Calculated properties

Ta5Rh (C2/m) was studied in r2SCAN, where its ΔE$_f$ equals -0.24 eV/atom. monoclinic Y$_5$HfN$_6$ (C2/m) was studied in r2SCAN, where its minimum first-shell coordination distance d$_{min}$ of N equals 2.298 angstrom and its largest N–ligand distance in the first coordination shell equals 2.526 angstrom. hexagonal Ti$_3$Cu$_2$In$_3$ (P-62m) was studied in PBEsol, where its total magnetic moment per atom equals 0.03 μ_B/atom. CuTa2O6 (P-421m) was studied in HSE06, where its largest atomic spin magnetic moment equals 0.799 μ_B.